DFT results

Task: estimate the GGA-PBEsol result for the band of the bend of OH bonded to Si (mixed with the antisymmetric Si-O stretch of OH bonded to Si; motion of the slab's own bonds; the 2nd highest in wavenumber of 4 such; one mode per cell) at the reacting site before the step O-H* + HfCl4 → O-HfCl3* + HCl on OH-terminated amorphous SiO2 (4.1 OH nm⁻²) (slab model with a cell area of 1.5 nm²) (remark: such values missed their lab check in r2SCAN+rVV10; one small patch, and a learned potential made the glass).
Answer: harmonic vibrational frequency 1037 cm⁻¹

Q: What does rev-vdW-DF2 give for the band of the rock of CH3 bonded to Si (the highest in wavenumber of 3 such; 3 modes per cell) at the reacting site after the step SiMe3Cl → SiMe3* + Cl* on clean p(2×2)-reconstructed Si(100) surface with asymmetric dimers (slab model with a cell area of 1.2 nm²) (remark: the product may have lower forms)?
A: The intensity-weighted average harmonic wavenumber is 830 cm⁻¹.

Q: What does r2SCAN+rVV10 give for the band of the rock of CH3 bonded to C (mixed with the rock of CH3 bonded to N; C-C stretch of CH3 bonded to C; the highest in wavenumber of 3 such; 2 modes per cell) at the reacting site after the step N-H* + Hf(NEtMe)4 → N-Hf(NEtMe)3* + HNEtMe on (0001) face of beta-Si3N4 carrying 6.0 NH2 sites and 6.0 NH sites per nm² (slab model with a cell area of 1.5 nm²) (remark: such values missed their lab check in r2SCAN+rVV10; the product may have lower forms)?
A: The intensity-weighted average harmonic wavenumber is 1071 cm⁻¹.

Q: What does rev-vdW-DF2 give for the band of the bend of OH bonded to Al (the lower in wavenumber of 2 such; one mode per cell) on amorphous Al2O3 with 7.2 OH per nm² (1.1 nm² cell) (remark: such values missed their lab check in r2SCAN+rVV10; one small patch, and a learned potential made the glass; less sure, as it couples to atoms that were held)?
A: The harmonic vibrational frequency is 643 cm⁻¹.

Q: What does r2SCAN+rVV10 give for the band of the symmetric C-H stretch of CH2 bonded to C and S (one mode per cell) at the reacting site after the step OH* + EtSH → SEt* + H2O on hydroxylated m-HfO2(-111) with 2.3 terminal and 2.3 bridging OH groups per nm² (slab model with a cell area of 1.3 nm²) (remark: such values missed their lab check in r2SCAN+rVV10; the product may have lower forms)?
A: The harmonic vibrational frequency is 3041 cm⁻¹, the anharmonic wavenumber estimated from a Morse potential is 2912 cm⁻¹ and the harmonic frequency with H replaced by D is 2212 cm⁻¹.